Computed values

At the DFT-r2SCAN level, Sc$_{2}$(TeO$_{3}$)$_{3}$ (scandium tellurite) in P6$_{3}$/m shows a phonon cutoff frequency of 889 cm-1, an average phonon frequency of 349 cm-1, a Θ$_{D}$ from the first moment of the phonon DOS of 669 K, a largest phonon band gap of 181 cm-1, a zero-point energy of 64.8 meV/atom and a specific isochoric heat capacity c$_{v}$ at T = 298 K of 0.436 kJ/(kg K).
According to DFT-r2SCAN, Ba$_{3}$Rh$_{2}$ZrO$_{9}$ in P6$_{3}$/mmc (remark: may be too low, without LO-TO splitting) has a phonon cutoff frequency of 788 cm-1.
According to r²SCAN+rVV10, zinc tetracyanoborate (ZnB2C8N8) in P-3m1 has a phonon cutoff frequency of 2345 cm-1, an average phonon frequency of 643 cm-1, a Θ$_{D}$ from the first moment of the phonon DOS of 1233 K, a largest phonon band gap of 1330 cm-1, a zero-point energy of 119.6 meV/atom and a specific isochoric heat capacity c$_{v}$ at T = 298 K of 1.04 kJ/(kg K).
According to r²SCAN+U+rVV10, V$_{2}$O$_{3}$(OH)$_{2}$ in C2/m has a phonon cutoff frequency of 3219 cm-1, a highest LO phonon frequency at Γ of 3219 cm-1, an average phonon frequency of 661 cm-1, a Θ$_{D}$ from the first moment of the phonon DOS of 1268 K, a largest phonon band gap of 1768 cm-1 and a zero-point energy of 122.9 meV/atom.
According to DFT-r2SCAN, CuZn$_{3}$O(PO$_{4}$)$_{2}$ in C2/m has a phonon cutoff frequency of 1207 cm-1 and a highest LO phonon frequency at Γ of 1205 cm-1.
At the DFT-r2SCAN level, Ag$_{2}$NiGeS$_{4}$ in P1 shows a phonon cutoff frequency of 388 cm-1, a highest LO phonon frequency at Γ of 388 cm-1, an average phonon frequency of 191 cm-1, a Θ$_{D}$ from the first moment of the phonon DOS of 367 K, a largest phonon band gap of 23 cm-1 and a zero-point energy of 35.5 meV/atom.
According to r²SCAN+U, BaCo4Sb2O12 in I4/m has a phonon cutoff frequency of 810 cm-1, a highest LO phonon frequency at Γ of 807 cm-1, an average phonon frequency of 427 cm-1, a Θ$_{D}$ from the first moment of the phonon DOS of 819 K, a largest phonon band gap of 65 cm-1 and a zero-point energy of 79.4 meV/atom.
At the DFT-r2SCAN level, fergusonite erbium niobate shows a phonon cutoff frequency of 846 cm-1, a highest LO phonon frequency at Γ of 846 cm-1, an average phonon frequency of 366 cm-1, a Θ$_{D}$ from the first moment of the phonon DOS of 702 K, a largest phonon band gap of 30 cm-1 and a zero-point energy of 68.0 meV/atom.
At the DFT-r2SCAN level, byströmite (magnesium antimonate) shows a phonon cutoff frequency of 801 cm-1, an average phonon frequency of 416 cm-1, a Θ$_{D}$ from the first moment of the phonon DOS of 798 K, a largest phonon band gap of 30 cm-1, a zero-point energy of 77.4 meV/atom and a specific isochoric heat capacity c$_{v}$ at T = 298 K of 0.438 kJ/(kg K).
According to r²SCAN+rVV10, defect chalcopyrite cadmium gallium telluride in I$\bar{4}$ has a phonon cutoff frequency of 225 cm-1, a highest LO phonon frequency at Γ of 225 cm-1, an average phonon frequency of 121 cm-1, a Θ$_{D}$ from the first moment of the phonon DOS of 232 K, a largest phonon band gap of 13 cm-1 and a zero-point energy of 22.5 meV/atom.
According to r²SCAN+U+rVV10, CsW$_{3}$Cl$_{9}$ in P$\bar{3}$ has a phonon cutoff frequency of 339 cm-1, an average phonon frequency of 179 cm-1, a Θ$_{D}$ from the first moment of the phonon DOS of 344 K, a largest phonon band gap of 92 cm-1, a zero-point energy of 33.3 meV/atom and a specific isochoric heat capacity c$_{v}$ at T = 298 K of 0.299 kJ/(kg K).
According to DFT-r2SCAN, orthorhombic silver aluminum oxide has a phonon cutoff frequency of 911 cm-1, a highest LO phonon frequency at Γ of 911 cm-1, an average phonon frequency of 368 cm-1, a Θ$_{D}$ from the first moment of the phonon DOS of 705 K, a largest phonon band gap of 156 cm-1 and a zero-point energy of 68.3 meV/atom.